Simulation summary

Compound & Space group & System & Method & Remark & Result \\
\hline
cubic hafnium(IV) nitride & - & Ti-for-Hf substitution, on 1 of 12 sublattice sites & r2SCAN+rVV10 & doubtful: it includes the strain energy of another functional's geometry & substitution energy 1.1 eV \\
Mn & Cmcm & neutral B interstitial, 24-atom cell, from the pure elements & LDA & doubtful: it includes the strain energy of another functional's geometry & defect formation enthalpy ΔH$_{f}$ 0.2 eV \\
monoclinic KCdFBrCl & Pm, no. 6 & - & HSE06 & - & average distance between Cl and its 2 nearest neighbours 2.689 Å; average distance between Br and its 2 nearest neighbours 2.790 Å \\
orthorhombic PdAl$_{3}$ & Pnma, no. 62 & Sn-for-Al substitution (9-fold site), on 1 of 24 sublattice sites & optB88-vdW & doubtful: it includes the strain energy of another functional's geometry & substitution energy 0.7 eV \\
monoclinic Zr$_{3}$S$_{2}$Se$_{4}$ & C2/m, no. 12 & two-dimensional crystal, 1-layer & rVV10 & - & cleavage energy 0.4 J m-2 \\
hexagonal URuSb & P-62m, no. 189 & Pt-for-Ru substitution (next to 3 Sb and 6 U), on 1 of 9 sublattice sites & r2SCAN & - & electronic density of states near the Fermi level (within about 0.4 eV) 0.873 states/eV per atom; spin polarization near the Fermi level 68.43 %; net magnetic moment of the simulation cell (spin only) 21.27 Bohr magnetons; largest on-site spin moment 2.360 Bohr magnetons \\
orthorhombic AuCu & Pmma, no. 51 & - & PBEsol & - & electronic density of states near the Fermi level (within about 0.4 eV) 0.284 states/eV per atom \\
Ti5Ge3 & P-31m & Ga substituting for Ge, 1 in 18 & r2SCAN & - & a 7.550 Å; c-axis lattice parameter 5.199 Å; average of the 11 shortest interatomic distances from the doping site 2.761 Å; lattice volume change on a per-atom basis 0.105 % \\
rhombohedral Y$_{2}$GeCl$_{2}$ & R-3m, no. 166 & two-dimensional crystal, 1-layer & HSE06+D3 & - & cleavage energy 0.2 J m-2 \\
monoclinic Mg$_{3}$WO$_{6}$ & P2$_{1}$/c, no. 14 & (001) slab, thickness t = 11.3 Å & rev-vdW-DF2 & doubtful: it includes the strain energy of another functional's geometry & surface energy σ 1.4 J m-2 \\
Ti2CoPd & Cmmm & - & HSE12 & - & computed band-gap energy 0.0 eV \\
WCo4Al & P-3m1 & (10-10) surface, 4.0 Å film & r2SCAN+rVV10 & - & surface energy σ 2.7 J m-2 \\
CdI2-type silicon disulfide & - & Br-for-S substitution, on 1 of 36 sublattice sites & r2SCAN+D3(BJ) & - & a 3.286 Å; c-axis lattice parameter 5.879 Å; average of the 3 shortest interatomic distances from the doping site 2.619 Å; lattice volume change on a per-atom basis 1.209 % \\
MgYNiCu & F-43m & (110) surface, 9.2 Å film & r2SCAN+rVV10 & - & electron work function 3.1 eV \\
Cu4In3Sn3Bi2 & Cm & - & r2SCAN & - & mean atomic volume 23 Å³/atom \\
tetragonal W$_{4}$C$_{3}$ & I4/mmm, no. 139 & P-for-C substitution (site 2 of 2), on 1 of 15 sublattice sites & r2SCAN & - & substitution energy 1.8 eV \\
NiRh3Al8 & Pm-3m & - & MACE-MPA-0 (machine-learned potential) & - & bulk elastic modulus 111 GPa \\
tetragonal Cd$_{4}$Se$_{3}$Te & P-4m2, no. 115 & neutral Te vacancy, pure-element reservoirs, 32-atom supercell & AM05 & doubtful: it includes the strain energy of another functional's geometry & defect formation enthalpy ΔH$_{f}$ 2.7 eV \\
Co2Ni2GeSi3 & Fmm2 & (110) surface, 11.0 Å film & HISS & - & magnetic moment 0.3 μB per atom \\
orthorhombic SrCaIr$_{4}$In$_{4}$ & Cmmm, no. 65 & - & PBEsol & - & computed band-gap energy 0.0 eV \\
orthorhombic LiH$_{2}$AsOF$_{6}$ & Imma, no. 74 & neutral F vacancy (site 1 of 2), periodic cell with 44 atoms & OFR2 & doubtful: differences from other cells or methods may come from unequal k-meshes, smearings or other settings & largest on-site spin moment 0.293 Bohr magnetons \\
Sc6ON4 & C2/m & - & r2SCAN & - & ΔH$_{f}$ -2.2 eV/atom \\
tetragonal PtNiCu$_{2}$ & I4/mmm, no. 139 & Co-for-Ni substitution, on 1 of 8 sublattice sites & HSE06 & doubtful & spin polarization near the Fermi level -17.07 %; net magnetic moment of the simulation cell (spin only) 9.88 Bohr magnetons \\
orthorhombic RuSb & Pnma, no. 62 & (010) slab, thickness t = 3.8 Å & HSE06 & - & electronic density of states near the Fermi level (within about 0.4 eV) 0.808 states/eV per atom \\
rhombohedral YPdAu$_{4}$ & R3m, no. 160 & - & r2SCAN & - & ΔH$_{f}$ -0.6 eV/atom \\
tetragonal SrPdAgAs$_{2}$ & P4/nmm, no. 129 & (100) slab, thickness t = 6.6 Å & PBEsol & - & electron work function 4.2 eV \\
orthorhombic In$_{8}$P$_{7}$As & Pmmm, no. 47 & neutral In vacancy (site 3 of 4), periodic cell with 32 atoms & PBEsol & - & electronic density of states near the Fermi level (within about 0.4 eV) 0.520 states/eV per atom \\
hexagonal TiTaAl & P6$_{3}$/mmc, no. 194 & - & PBEsol & without LO-TO splitting & ω$_{max}$(Γ) 357 cm⁻¹ \\
monoclinic GdP$_{5}$ & P2$_{1}$/m, no. 11 & (001) slab, thickness t = 10.4 Å & HSE06 & doubtful: the k-mesh, or the interpolation on it, may be too coarse & magnetic moment 1.2 μB per atom \\
tetragonal VAu$_{3}$ & P4/nmm, no. 129 & (100) slab, thickness t = 9.3 Å & BEEF-vdW & - & electronic density of states near the Fermi level (within about 0.2 eV) 0.489 states/eV per atom \\
orthorhombic CuPSe & Pnma, no. 62 & - & PET-OMat-S (machine-learned potential) & - & mean atomic volume 20 Å³/atom \\
rhombohedral Zr$_{2}$WMo$_{3}$ & R-3m, no. 166 & Ti-for-W substitution, on 1 of 4 sublattice sites & mBEEF & doubtful: it includes the strain energy of another functional's geometry & substitution energy 0.0 eV \\